Calculated properties

## Si: silicon with 1 As and 1 B added, and 1 Si removed, in charge state +1, structure 652f8d
PBEsol results
E − E_initial: -0.05 eV